formula, system, theory, remark, result
deprotonation of [Sn(C6H5N3)(H2O)3]²⁺ in water to give [Sn(C6H5N3)(OH)(H2O)2]⁺ and H⁺, "ligand, in any protonation state: benzotriazole", PBE0-D3(BJ)/SMD//B3LYP-D4 with no outer waters and a literature proton hydration energy, the same calculation in ωB97M-V/SMD missed its lab check; the method's mean absolute error on like measurements is 4.1 log units, acid dissociation constant (pKa) at 25 °C 2.3
acid dissociation [Sn(C6H5O2)(H2O)2]⁺ ⇌ [Sn(C6H4O2)(H2O)2] + H⁺ in water, "ligand, in any protonation state: catecholate", r2SCAN-D4/SMD//B3LYP-D4 with 12 explicit outer waters, the same calculation in ωB97M-V/SMD missed its lab check; the method's mean absolute error on like measurements is 2.6 log units, acid dissociation constant (pKa) at 25 °C 1.0
"dissociation of [Pd(C3H3O4)(H2O)3]⁺ into [Pd(C3H2O4)(H2O)2], H2O and H⁺ in water", "ligand, in any protonation state: malonate", r2SCAN-D4/SMD//B3LYP-D4 with 12 explicit outer waters, the same calculation in ωB97M-V/SMD missed its lab check; the method's mean absolute error on like measurements is 2.6 log units, acid dissociation constant (pKa) at 25 °C -1.4
acid dissociation [TeO(C2H3O2)(OH)4]⁻ ⇌ [TeO2(C2H3O2)(OH)3]²⁻ + H⁺ in aqueous solution, "ligand, in any protonation state: acetate", PBE0-D3(BJ)/SMD//B3LYP-D4 with 12 explicit outer waters, the same calculation in ωB97M-V/SMD missed its lab check; the method's mean absolute error on like measurements is 2.2 log units, acid dissociation constant (pKa) at 25 °C 7.3
acid dissociation [TeO(H3SiO4)(OH)4]⁻ ⇌ [TeO2(H3SiO4)(OH)3]²⁻ + H⁺ in aqueous solution, "ligand, in any protonation state: silicate", ωB97M-V/SMD//B3LYP-D4 with 12 explicit outer waters, this method missed its lab check; the method's mean absolute error on like measurements is 1.6 log units, acid dissociation constant (pKa) at 25 °C 6.4; standard Gibbs free energy of reaction at 25 °C 36.5 kJ/mol
addition of H2O to aqueous [B(H3SiO4)(OH)2] with loss of H⁺ to form [B(H3SiO4)(OH)3]⁻, "ligand, in any protonation state: silicate", r2SCAN-D4/SMD//B3LYP-D4 with no outer waters and a literature proton hydration energy, the same calculation in ωB97M-V/SMD missed its lab check; the method's mean absolute error on like measurements is 4.0 log units, acid dissociation constant (pKa) at 25 °C 10.2
[Pb(C6H5N3)(H2O)4]²⁺(aq) + H2O(aq) ⇌ [Pb(C6H4N3)(H2O)5]⁺(aq) + H⁺(aq), "ligand, in any protonation state: benzotriazole", PBE0-D3(BJ)/SMD//B3LYP-D4 with no outer waters and a literature proton hydration energy, the same calculation in ωB97M-V/SMD missed its lab check; the method's mean absolute error on like measurements is 4.1 log units, acid dissociation constant (pKa) at 25 °C 7.1
the aqueous equilibrium [Ce(H3SiO4)(H2O)7]³⁺ ⇌ [Ce(H3SiO4)(OH)(H2O)6]²⁺ + H⁺, "ligand, in any protonation state: silicate", ωB97M-V/SMD//B3LYP-D4 with no outer waters and a literature proton hydration energy, this method missed its lab check; the method's mean absolute error on like measurements is 4.1 log units, acid dissociation constant (pKa) at 25 °C -3.9; standard Gibbs free energy of reaction at 25 °C -22.4 kJ/mol
the aqueous equilibrium [Ti(C2O4)2(H2O)3] ⇌ [Ti(C2O4)2(OH)(H2O)]⁻ + H2O + H⁺, "ligand, in any protonation state: oxalate", ωB97M-V/SMD//B3LYP-D4 with 12 explicit outer waters, this method missed its lab check; the method's mean absolute error on like measurements is 1.6 log units, acid dissociation constant (pKa) at 25 °C -4.6; standard Gibbs free energy of reaction at 25 °C -26.0 kJ/mol
the aqueous equilibrium [Cr(C5H7O2)(H2O)4]²⁺ ⇌ [Cr(C5H7O2)(OH)(H2O)3]⁺ + H⁺, "ligand, in any protonation state: acetylacetonate", ωB97M-V/C-PCM//B3LYP-D4 with no outer waters and a literature proton hydration energy, the same calculation in ωB97M-V/SMD missed its lab check, acid dissociation constant (pKa) at 25 °C -4.4
aqueous equilibrium [Sr(C2H5O7P2)(H2O)7]⁻ ⇌ [Sr(C2H4O7P2)(H2O)5]²⁻ + 2 H2O + H⁺, "ligand, in any protonation state: 1-hydroxyethane-1,1-diphosphonate", ωB97M-V/SMD//B3LYP-D4 with no outer waters and a literature proton hydration energy, this method missed its lab check; the method's mean absolute error on like measurements is 4.1 log units, acid dissociation constant (pKa) at 25 °C 9.4; standard Gibbs free energy of reaction at 25 °C 53.6 kJ/mol
addition of H2O to aqueous [Mn(C6H6O7)(H2O)3] with loss of H⁺ to form [Mn(C6H5O7)(H2O)4]⁻, "ligand, in any protonation state: citrate", ωB97M-V/C-PCM//B3LYP-D4 with no outer waters and a literature proton hydration energy, the same calculation in ωB97M-V/SMD missed its lab check, acid dissociation constant (pKa) at 25 °C 6.9
"dissociation of [Ru(C2HO4)(H2O)5]⁺ into [Ru(C2O4)(H2O)4], H2O and H⁺ in water", "ligand, in any protonation state: oxalate", r2SCAN-D4/SMD//B3LYP-D4 with no outer waters and a literature proton hydration energy, the same calculation in ωB97M-V/SMD missed its lab check; the method's mean absolute error on like measurements is 4.0 log units, acid dissociation constant (pKa) at 25 °C -0.6
the aqueous equilibrium [Bi(C6H5O2)(H2O)7]²⁺ ⇌ [Bi(C6H4O2)(H2O)3]⁺ + 4 H2O + H⁺, "ligand, in any protonation state: catecholate", PBE0-D3(BJ)/SMD//B3LYP-D4 with 12 explicit outer waters, the same calculation in ωB97M-V/SMD missed its lab check; the method's mean absolute error on like measurements is 2.2 log units, acid dissociation constant (pKa) at 25 °C -5.9
the aqueous equilibrium [Pd(C2H3O2)(H2O)3]⁺ ⇌ [Pd(C2H3O2)(OH)(H2O)2] + H⁺, "ligand, in any protonation state: acetate", r2SCAN-D4/SMD//B3LYP-D4 with 12 explicit outer waters, the same calculation in ωB97M-V/SMD missed its lab check; the method's mean absolute error on like measurements is 2.6 log units, acid dissociation constant (pKa) at 25 °C 3.4
acid dissociation [Al(C10H13N2O8)(H2O)] ⇌ [Al(C10H12N2O8)]⁻ + H2O + H⁺ in aqueous solution, "ligand, in any protonation state: ethylenediaminetetraacetate", r2SCAN-D4/SMD//B3LYP-D4 with no outer waters and a literature proton hydration energy, the same calculation in ωB97M-V/SMD missed its lab check; the method's mean absolute error on like measurements is 4.0 log units, acid dissociation constant (pKa) at 25 °C -2.7
the aqueous equilibrium [Bi(CH3N5)(OH)(H2O)5]²⁺ ⇌ [Bi(CH3N5)(OH)2(H2O)3]⁺ + H2O + H⁺, "ligand, in any protonation state: 5-aminotetrazolate", PBE0-D3(BJ)/SMD//B3LYP-D4 with no outer waters and a literature proton hydration energy, the same calculation in ωB97M-V/SMD missed its lab check; the method's mean absolute error on like measurements is 4.1 log units, acid dissociation constant (pKa) at 25 °C 1.6
"dissociation of [Bi(NO3)(H2O)7]²⁺ into [Bi(NO3)(OH)(H2O)5]⁺, H2O and H⁺ in water", "ligand, in any protonation state: nitrate", ωB97M-V/SMD//B3LYP-D4 with 12 explicit outer waters plus a DLPNO-CCSD(T) correction found without them, the same calculation in ωB97M-V/SMD missed its lab check; the method's mean absolute error on like measurements is 1.9 log units; a species often fell apart among outer waters; a species may have a lower form, acid dissociation constant (pKa) at 25 °C 2.7
H⁺ release from aqueous [Hg(C2HO4)(H2O)5]⁺ yielding dissolved [Hg(C2O4)(H2O)3] plus 2 H2O, "ligand, in any protonation state: oxalate", r2SCAN-D4/SMD//B3LYP-D4 with no outer waters and a literature proton hydration energy, the same calculation in ωB97M-V/SMD missed its lab check; the method's mean absolute error on like measurements is 4.0 log units, acid dissociation constant (pKa) at 25 °C -0.4
acid dissociation [Co(SO4)(H2O)5]⁺ ⇌ [Co(SO4)(OH)(H2O)4] + H⁺ in water, "ligand, in any protonation state: sulfate", r2SCAN-D4/SMD//B3LYP-D4 with 12 explicit outer waters, the same calculation in ωB97M-V/SMD missed its lab check; the method's mean absolute error on like measurements is 2.6 log units, acid dissociation constant (pKa) at 25 °C 3.0
acid dissociation [Hg(C2O4)(H2O)3] ⇌ [Hg(C2O4)(OH)(H2O)]⁻ + H2O + H⁺ in aqueous solution, "ligand, in any protonation state: oxalate", ωB97M-V/SMD//B3LYP-D4 with 12 explicit outer waters, this method missed its lab check; the method's mean absolute error on like measurements is 1.6 log units, acid dissociation constant (pKa) at 25 °C 7.2; standard Gibbs free energy of reaction at 25 °C 41.2 kJ/mol
proton dissociation step [In(C3H4N2)2(H2O)4]^3+ <=> [In(C3H4N2)2(OH)(H2O)3]^2+ + H^+ in water, "ligand, in any protonation state: pyrazole", LC-ωPBE-D3(BJ)/SMD//B3LYP-D4 with no outer waters and a literature proton hydration energy, the same calculation in ωB97M-V/SMD missed its lab check; the method's mean absolute error on like measurements is 4.1 log units, acid dissociation constant (pKa) at 25 °C 2.0
formation of the [Hf(C3H2O4)2(OH)(H2O)2]⁻ anion by H⁺ release from aqueous [Hf(C3H2O4)2(H2O)3], "ligand, in any protonation state: malonate", r2SCAN-D4/SMD//B3LYP-D4 with 12 explicit outer waters, the same calculation in ωB97M-V/SMD missed its lab check; the method's mean absolute error on like measurements is 2.6 log units, acid dissociation constant (pKa) at 25 °C 3.8
"dissociation of [VO2(C4H6O6)(H2O)3]⁺ into [VO(C4H4O6)(OH)(H2O)2], H2O and H⁺ in water", "ligand, in any protonation state: L-tartrate", PBE0-D3(BJ)/SMD//B3LYP-D4 with no outer waters and a literature proton hydration energy, the same calculation in ωB97M-V/SMD missed its lab check; the method's mean absolute error on like measurements is 4.1 log units, acid dissociation constant (pKa) at 25 °C -11.5